Calculated properties

| formula | system | theory | remark | result |
|---|---|---|---|---|
| α-cristobalite SiO2(101) with 4.9 single silanols per nm² | reaction O-SiMe3* + BCl3 → O-BCl2* + SiMe3Cl (inhibitor's displacement; following O-H* + SiMe3(NMe2) → O-SiMe3* + HNMe2; the grafted Si is bonded to one O of the surface), 1.63 nm² cell | RPBE//r2SCAN+rVV10 | not checked against measurements | adsorption energy prior to reaction, negative for binding 0.36 eV; reaction energy from separated reactants to separated products -0.42 eV; reaction energy excluding product desorption (separated reactants to adsorbed products) -0.14 eV; E_des (product) -0.28 eV |
| amorphous indium-zinc oxide (1:2 In:Zn) | In atom (bonded to 5 O and 1 H; to 6 O without the defect; 1.94 Å from the defect) at interstitial H (charge -1; as H on metal; nearest metals In at 1.9 Å, In at 1.9 Å, In at 3.1 Å, Zn at 3.1 Å and Zn at 3.2 Å) | r²SCAN | such values missed their lab check, which had only other elements; a learned potential made the glass; usually not the lowest form at this charge | nuclear quadrupole interaction constant C_Q(¹¹⁵In) -294 MHz; asymmetry η_Q of the quadrupole coupling tensor 0.49 |
| AlMe2Cl adsorbed on Ir(111), with a quarter layer of O in fcc hollows (2×2) | coverage 0.98 per nm², intact | r2SCAN+rVV10 | not checked against measurements; at best metastable, as a reacted form is lower in r2SCAN+rVV10 | adsorption energy with respect to 1/2 (AlMe2Cl)2(g) -1.47 eV |
| single Ge atom adsorbed on graphene | - | transition-state theory on r2SCAN+rVV10 | this method missed its lab check on barriers; only a scale, as the barrier is under 3 kT | single-path hopping rate in the most favourable direction at 25 °C 3.8e+11 s⁻¹; single-path hopping rate in the most favourable direction at 100 °C 4.1e+11 s⁻¹; single-path hopping rate in the most favourable direction at 250 °C 4.5e+11 s⁻¹; single-path hopping rate in the most favourable direction at 400 °C 4.7e+11 s⁻¹ |
| antipolar Pbca ZrO2 co-doped with 6.25% La and 6.25% Al on the cation sublattice and charge-compensated by 3.12% vacancies on the O sublattice | fully relaxed Zr28La2Al2O62 supercell, one special quasi-random structure | r2SCAN+rVV10 | - | effective coordination number of La 6.8; mean bond length around La 2.410 Å; effective coordination number of Zr 6.6; mean bond length around Zr 2.141 Å; effective coordination number of Al 5.4; mean bond length around Al 1.933 Å |
| wurtzite AlN with La on 33.3% of the cation sites | stress-free, one quasi-random Al32La16N48 cell | HSE | this method missed its lab check | theoretical VBM–CBM gap (counting any defect levels) 2.92 eV |
| two-atom system of uncharged Nb and Re in free space | lowest-energy electronic solution found, vs. two non-interacting atoms | scalar-relativistic Hartree-Fock | not checked against measurements; lacks spin-orbit coupling, which matters here | E_int at R = 1.8 Å 4.436 eV; E_int at R = 2 Å 1.866 eV |
| amorphous InGaZnO4 | O atom (bonded to 1 Ga and 3 Zn; 2.88 Å from the defect) at an O vacancy holding one H (charge +1; as H on metal; the missing O was bonded to 1 In, 1 Ga and 2 Zn; nearest metals Ga at 2.0 Å, Zn at 2.2 Å, Zn at 2.4 Å, In at 3.0 Å and Ga at 3.1 Å) | HSE06 on r2SCAN geometries | such values missed their lab check; a learned potential made the glass | ¹⁷O quadrupolar coupling constant C_Q 1.53 MHz |